According to sX-LDA, Cs₄SrCaMg₂Bi₄ [C2, no. 5] has a computed band gap Eg of 0.8 eV.
According to PET-MAD-S 1.6 (machine-learned potential), ZnGa2Po4 [Ama2] has a modulus of rigidity (Hill average) of 16.68 GPa, an aggregate Young's modulus Y (VRH) of 42.44 GPa, a maximum phonon frequency at Γ (simulation cell) of 196.1 cm⁻¹, a relative energy vs. I4̄ ordering of 9.786 meV/atom, a Hill-averaged Poisson ratio of 0.273 and a vL (polycrystal) of 2.675 km/s.
According to GGA-PBEsol, InAl₆P₇ [R3m, no. 160] (under uniaxial strain of +1% in the [112̄0] direction) has a CBM effective mass of 0.34 m_0.
According to HSE03, YScTe [P4/nmm, no. 129] has a density of states within about 0.2 eV of the Fermi energy of 0.679 states/eV per atom.
At the r²SCAN level, TiNiCu₂ [P2₁/m, no. 11] ((001) biaxial strain, ε = -0.5%) shows a cell volume per atom of 12 Å³ per atom.
According to HSE06, LaRhAuGa₂ [P4/nmm, no. 129] has a heat of formation of -0.8 eV/atom.
At the GFN1-xTB (tight binding) level, W₃ZrS₇Te [P3m1, no. 156] (under 2 GPa pressure) shows a computed lowest direct band-gap energy E_dir of 0.540 eV.
According to MACE-MPA-0 (machine-learned potential), Li2SnSTe2 [P3m1] has a cell volume per atom of 24 Å³ per atom.
At the AM05 level, Hf3Si3N8 [R3] (+1.5% biaxial strain in the (0001) plane) shows a harmonic average of the effective mass of holes over crystal directions of 1.770 m_0.
At the GGA-PBEsol level, WPt₄Ir₃ [I4/mmm, no. 139] (remark: without LO-TO splitting) shows a top zone-centre optical mode of 188 cm⁻¹.
At the EAM (force field) level, Fe3CoPtNi7 [Pmmm] (-1% biaxial strain in the (001) plane) shows an E_strain of 1.045 meV/atom and an average in-plane normal stress (+ tensile, − compressive) of -1.552 GPa.
At the r²SCAN+rVV10 level, HfZrTiVS₈ [P2/m, no. 10] shows a crystallographic density Dx of 4.220 g cm⁻³, a nearest-neighbor distance averaged over all atoms of 2.444 angstrom, a unit cell dimension a of 6.077 angstrom, a unit-cell parameter b of 3.508 angstrom, a lattice parameter c of 11.54 angstrom and a lattice angle β of the conventional cell of 90.02 deg.
At the GGA-PBEsol level, Ba₃Sn₂O₇ [Cmmm, no. 65] ((100) biaxial strain, ε = -1.6%) shows a cell volume per atom of 15 Å³ per atom.
At the GGA-PBEsol level, Sr₂AlNbO₆ [Fm3̄m, no. 225] (uniaxial ε_[111] = +3.6%, ε⊥ = 0) shows a computed band gap Eg of 2.9 eV.
According to GGA-PBEsol, Pb₃Sn₂HgTe₆ [C2/m, no. 12] has a density of states within about 0.4 eV of the Fermi energy of 0.265 states/eV per atom.
According to GGA-PBEsol, Np [P4/nmm, no. 129] ((001) biaxial strain, ε = +1.2%) has a lowest zone-center optical phonon frequency (negative if imaginary) of 75.11 cm⁻¹.